First-principles data

Crystal, Case, Functional, Remark, ¹⁷O NMR quadrupolar coupling parameter C_Q [MHz]
amorphous oxide with a metal composition of In:Ga:Zn = 2:3:1, "O atom (bonded to 4 In; 3.44 Å from the defect) at an O vacancy (charge +2; the missing O was bonded to 4 In; nearest metals In at 2.0 Å, In at 2.3 Å, In at 2.3 Å, In at 2.4 Å and Ga at 3.8 Å)", LAK on r2SCAN geometries, such values missed their lab check; a learned potential made the glass; includes a lasting rearrangement of the glass, 2.85